{"formula": "kyawthuite (BiSbO4)", "sg": "C2/c", "case": "+1.2% shear strain between [010] and [001]", "xc": "PBEsol+D3(BJ)", "electron effective mass m* [mₑ]": 0.72}